{"compound": "w-AlN:(Ti,C) with Ti substituting 2.08% of cations and C substituting 2.08% of anions", "system": "stress-free, one quasi-random Al47TiCN47 cell, lowest unconstrained path found for polarization reversal in 48 formula units", "method": "HSE06 on r²SCAN+rVV10 geometries", "remark": "not checked against measurements", "activation barrier for ferroelectric switching [meV per formula unit]": 89.2}
{"compound": "polar orthorhombic (Pca21) HfO2 with Al on 3.12% of the cation sites and V on 3.12% of the cation sites", "system": "stress-free, one quasi-random Hf30AlVO64 cell, uniform polarization reversal with the polar and spacer layers swapping roles", "method": "DFT-PBEsol", "remark": "not checked against measurements", "activation barrier for ferroelectric switching [meV per formula unit]": 51.8, "energy difference between the reversed and initial states at fixed dopant positions [meV per formula unit]": -2.5, "spontaneous polarization Ps (half the switched charge along c) [μC/cm2]": 48.3}
{"compound": "polar orthorhombic (Pca21) Hf0.25Zr0.75O2 with Al on 6.25% of the cation sites and compensating vacancies on 1.56% of the O sites", "system": "stress-free, one quasi-random Zr23Hf7Al2O63 cell, uniform polarization reversal with oxygen crossing the cation planes, through Pbcm", "method": "r²SCAN+rVV10", "remark": "not checked against measurements", "activation barrier for ferroelectric switching [meV per formula unit]": 133.0, "energy difference between the reversed and initial states at fixed dopant positions [meV per formula unit]": 13.8, "spontaneous polarization Ps (half the switched charge along c) [μC/cm2]": 73.7}
{"compound": "polar orthorhombic (Pca21) Hf0.5Zr0.5O2 with Sn on 6.25% of the cation sites", "system": "(001) film at 0% biaxial strain, one quasi-random Hf15Zr15Sn2O64 cell, uniform polarization reversal with the polar and spacer layers swapping roles", "method": "r²SCAN+rVV10", "remark": "not checked against measurements", "activation barrier for ferroelectric switching [meV per formula unit]": 60.3, "energy difference between the reversed and initial states at fixed dopant positions [meV per formula unit]": 0.1, "spontaneous polarization Ps (half the switched charge along c) [μC/cm2]": 52.1}
{"compound": "polar orthorhombic HfO2 (space group 29) with cation-site Gd at 12.5% and compensating O vacancies on 3.12% of the O sublattice", "system": "(111) film at +2% biaxial strain, one quasi-random Hf28Gd4O62 cell, uniform polarization reversal with oxygen crossing the cation planes, through Pbcm", "method": "DFT (LDA)", "remark": "not checked against measurements", "activation barrier for ferroelectric switching [meV per formula unit]": 186.5, "energy difference between the reversed and initial states at fixed dopant positions [meV per formula unit]": 21.7, "spontaneous polarization Ps (half the switched charge along c) [μC/cm2]": 73.1}
{"compound": "Ti-alloyed polar Pca2₁ ZrO2 with Ti on 12.5% of cation sites", "system": "(001) film at 0% biaxial strain, one quasi-random Zr28Ti4O64 cell, uniform polarization reversal through the tetragonal structure", "method": "DFT-PBEsol", "remark": "not checked against measurements", "activation barrier for ferroelectric switching [meV per formula unit]": 37.7, "energy difference between the reversed and initial states at fixed dopant positions [meV per formula unit]": 3.5, "spontaneous polarization Ps (half the switched charge along c) [μC/cm2]": 53.2}
{"compound": "polar orthorhombic Hf0.5Zr0.5O2 (space group 29) with cation-site Sr at 3.12% and compensating O vacancies on 1.56% of the O sublattice", "system": "(111) film at +1% biaxial strain, one quasi-random Zr16Hf15SrO63 cell, uniform polarization reversal through the tetragonal structure", "method": "DFT (LDA)", "remark": "not checked against measurements", "activation barrier for ferroelectric switching [meV per formula unit]": 42.0, "energy difference between the reversed and initial states at fixed dopant positions [meV per formula unit]": 21.8, "spontaneous polarization Ps (half the switched charge along c) [μC/cm2]": 48.9}
{"compound": "wurtzite GaN co-doped with Sr (12.5% of cation sites) and Hf (12.5% of cation sites)", "system": "stress-free, one quasi-random Ga36Sr6Hf6N48 cell, uniform polarization reversal through the layered hexagonal structure", "method": "DFT (r2SCAN)", "remark": "not checked against measurements", "activation barrier for ferroelectric switching [meV per formula unit]": 335.1, "energy difference between the reversed and initial states at fixed dopant positions [meV per formula unit]": -4.6, "spontaneous polarization Ps (half the switched charge along c) [μC/cm2]": 117.9}
{"compound": "polar orthorhombic (Pca21) HfO2 with Lu on 6.25% of the cation sites and compensating vacancies on 1.56% of the O sites", "system": "(001) film at -2% biaxial strain, one quasi-random Hf30Lu2O63 cell, uniform polarization reversal through the tetragonal structure", "method": "r²SCAN+rVV10", "remark": "not checked against measurements", "activation barrier for ferroelectric switching [meV per formula unit]": 64.7, "energy difference between the reversed and initial states at fixed dopant positions [meV per formula unit]": 13.5, "spontaneous polarization Ps (half the switched charge along c) [μC/cm2]": 55.2}
{"compound": "polar orthorhombic ZrO2 (space group 29) with cation-site Ga at 6.25% and compensating O vacancies on 1.56% of the O sublattice", "system": "(111) film at -1% biaxial strain, one quasi-random Zr30Ga2O63 cell, uniform polarization reversal with the polar and spacer layers swapping roles", "method": "r²SCAN+rVV10", "remark": "not checked against measurements; the polar phase is strongly distorted", "activation barrier for ferroelectric switching [meV per formula unit]": 20.8, "energy difference between the reversed and initial states at fixed dopant positions [meV per formula unit]": 17.1, "spontaneous polarization Ps (half the switched charge along c) [μC/cm2]": 38.0, "spontaneous polarisation normal to the film surface, Ps,⊥ [μC/cm2]": 22.5}
{"compound": "polar orthorhombic ZrO2 (space group 29) with cation-site Sc at 12.5% and compensating O vacancies on 3.12% of the O sublattice", "system": "(001) film at +2% biaxial strain, one quasi-random Zr28Sc4O62 cell, uniform polarization reversal with the polar and spacer layers swapping roles", "method": "r²SCAN+rVV10", "remark": "not checked against measurements; the polar phase is strongly distorted", "activation barrier for ferroelectric switching [meV per formula unit]": 21.9, "energy difference between the reversed and initial states at fixed dopant positions [meV per formula unit]": 18.0, "spontaneous polarization Ps (half the switched charge along c) [μC/cm2]": 33.9}
{"compound": "wurtzite AlN with Y on 16.7% of the cation sites, with the dopants filling whole columns along c", "system": "stress-free, Al40Y8N48 cell, lowest unconstrained path found for polarization reversal in 48 formula units", "method": "HSE06 on r²SCAN+rVV10 geometries", "remark": "not checked against measurements", "activation barrier for ferroelectric switching [meV per formula unit]": 73.0}
{"compound": "polar orthorhombic (Pca21) HfO2 with Ce on 12.5% of the cation sites", "system": "(001) film at -2% biaxial strain, one quasi-random Hf28Ce4O64 cell, uniform polarization reversal with the polar and spacer layers swapping roles", "method": "DFT-PBEsol", "remark": "not checked against measurements", "activation barrier for ferroelectric switching [meV per formula unit]": 51.7, "energy difference between the reversed and initial states at fixed dopant positions [meV per formula unit]": 7.5, "spontaneous polarization Ps (half the switched charge along c) [μC/cm2]": 53.6}
{"compound": "polar orthorhombic HfO2 (space group 29) with cation-site Y at 12.5% and compensating O vacancies on 3.12% of the O sublattice", "system": "(111) film at +2% biaxial strain, one quasi-random Hf28Y4O62 cell, lowest unconstrained path found for polarization reversal in 32 formula units", "method": "DFT-PBEsol", "remark": "not checked against measurements", "activation barrier for ferroelectric switching [meV per formula unit]": 27.7}
{"compound": "Hf0.5Zr0.5O2 (Pca2₁)", "system": "(101) film at +3% biaxial strain, one quasi-random Hf16Zr16O64 cell, uniform polarization reversal with the polar and spacer layers swapping roles", "method": "HSE06 on r²SCAN+rVV10 geometries", "remark": "not checked against measurements; probably an upper bound; the band's highest image may be no saddle; may be too low, as this method's own top may lie elsewhere; another path to the same state is lower", "activation barrier for ferroelectric switching [meV per formula unit]": 19.4}
{"compound": "polar orthorhombic (Pca21) Hf0.5Zr0.5O2 with Ho on 6.25% of the cation sites and compensating vacancies on 1.56% of the O sites", "system": "stress-free, one quasi-random Hf15Zr15Ho2O63 cell, uniform polarization reversal through the tetragonal structure", "method": "DFT-PBEsol", "remark": "not checked against measurements", "activation barrier for ferroelectric switching [meV per formula unit]": 44.1, "energy difference between the reversed and initial states at fixed dopant positions [meV per formula unit]": 14.7, "spontaneous polarization Ps (half the switched charge along c) [μC/cm2]": 49.5}
{"compound": "wurtzite AlN with Mg on 8.33% of the cation sites and Ge on 8.33% of the cation sites", "system": "stress-free, one quasi-random Al40Mg4Ge4N48 cell, uniform polarization reversal through the layered hexagonal structure", "method": "r²SCAN+rVV10", "remark": "not checked against measurements", "activation barrier for ferroelectric switching [meV per formula unit]": 228.0, "energy difference between the reversed and initial states at fixed dopant positions [meV per formula unit]": 2.2, "spontaneous polarization Ps (half the switched charge along c) [μC/cm2]": 134.1}
{"compound": "polar orthorhombic (Pca21) HfO2 with Tm on 6.25% of the cation sites and compensating vacancies on 1.56% of the O sites", "system": "stress-free, one quasi-random Hf30Tm2O63 cell, lowest unconstrained path found for polarization reversal in 32 formula units", "method": "DFT (LDA)", "remark": "not checked against measurements", "activation barrier for ferroelectric switching [meV per formula unit]": 50.7}
{"compound": "polar orthorhombic HfO2 (space group 29) with cation-site Nd at 6.25% and compensating O vacancies on 1.56% of the O sublattice", "system": "(111) film at 0% biaxial strain, one quasi-random Hf30Nd2O63 cell, uniform polarization reversal through the tetragonal structure", "method": "DFT (LDA)", "remark": "not checked against measurements; the tetragonal structure is distorted", "activation barrier for ferroelectric switching [meV per formula unit]": 60.6, "energy difference between the reversed and initial states at fixed dopant positions [meV per formula unit]": 32.8, "spontaneous polarization Ps (half the switched charge along c) [μC/cm2]": 51.1}
{"compound": "polar orthorhombic HfO2 (space group 29) with cation-site La at 6.25% and compensating O vacancies on 1.56% of the O sublattice", "system": "(001) film at -3% biaxial strain, one quasi-random Hf30La2O63 cell, uniform polarization reversal with oxygen crossing the cation planes, through Pbcm", "method": "HSE06 on r²SCAN+rVV10 geometries", "remark": "not checked against measurements", "activation barrier for ferroelectric switching [meV per formula unit]": 130.9}
{"compound": "polar orthorhombic (Pca21) HfO2 with La on 6.25% of the cation sites and Nb on 6.25% of the cation sites", "system": "(001) film at 0% biaxial strain, one quasi-random Hf28La2Nb2O64 cell, uniform polarization reversal through the tetragonal structure", "method": "r²SCAN+rVV10", "remark": "not checked against measurements", "activation barrier for ferroelectric switching [meV per formula unit]": 56.0, "energy difference between the reversed and initial states at fixed dopant positions [meV per formula unit]": -5.8, "spontaneous polarization Ps (half the switched charge along c) [μC/cm2]": 51.8}
{"compound": "wurtzite Al0.67Sc0.33N with 16.7% Y on the cation sublattice", "system": "(0001) film at -2% biaxial strain, one quasi-random Al24Sc16Y8N48 cell, uniform polarization reversal through the layered hexagonal structure", "method": "HSE06 on r²SCAN+rVV10 geometries", "remark": "not checked against measurements", "activation barrier for ferroelectric switching [meV per formula unit]": 279.7}
{"compound": "wurtzite GaN with 33.3% Gd on the cation sublattice", "system": "(0001) film at 0% biaxial strain, one quasi-random Ga32Gd16N48 cell, uniform polarization reversal through the layered hexagonal structure", "method": "HSE06 on r²SCAN+rVV10 geometries", "remark": "not checked against measurements", "activation barrier for ferroelectric switching [meV per formula unit]": 352.5}
{"compound": "polar orthorhombic (Pca21) HfO2 with Er on 6.25% of the cation sites and compensating vacancies on 1.56% of the O sites", "system": "(001) film at 0% biaxial strain, one quasi-random Hf30Er2O63 cell, lowest unconstrained path found for polarization reversal in 32 formula units", "method": "HSE06 on r²SCAN+rVV10 geometries", "remark": "not checked against measurements; the path passes a structure below both polar states", "activation barrier for ferroelectric switching [meV per formula unit]": 34.9}